Computed values

rutile SnO2 (P42/mnm), temperature: 300; HSE06 hybrid DFT; κph at room temperature along the most thermally conductive direction, from the BTE at the HSE06 level: 61.23 W/m·K; isotopically pure mean κL at room temperature (HSE06, BTE): 49.49 W/m·K; four-phonon scattering fraction for heat-carrying phonons at room temperature (BTE, HSE06): 3.4 %; Λ at κ_cum/κL = 0.5 (HSE06 phonon BTE, 300 K): 83.5 nm; κph(300 K) along a from HSE06 Boltzmann transport calculations: 39.69 W/m·K; phononic thermal conductivity κph parallel to the crystallographic b axis at room temperature from the BTE at the HSE06 level: 39.69 W/m·K; vs expt.: thermal conductivity = 55 W/(m K) (rutile, in the basal plane)